Calculated properties

| formula | method | remark | energy of the segregated solute minus that at its most stable site in bulk Ru [eV] |
|---|---|---|---|
| N diffusion along the (10-13)[1-210] symmetric tilt grain boundary in hcp Ru | DFT (PBEsol) | the same calculation in r2SCAN missed its lab check | -1.34 |